DFT results

| Formula | Symmetry | Theory | Mean atomic volume [Å³ per atom] |
|---|---|---|---|
| InGaSc2N4 | R3m | r²SCAN | 14.0 |